DFT results

Task: estimate the r²SCAN+rVV10 result for a surface O atom (bonded to 2 Ga, and to Si of the adsorbate; 0.1 Å above the adsorbate-free surface's top heavy atom) beside reacted trisilylamine (split into H8NSi3 (on Ga and O) and H (on Ga)) on pristine (010) facet of β-phase Ga$_2$O$_3$ (0.73 nm⁻² coverage) (remark: the surface is metastable, as it has a lower form; other products may be lower).
Answer: shortest bond length O-Ga 1.98 Å, longest bond length O-Ga 2.10 Å and bond length O-Si (to the adsorbate) 1.64 Å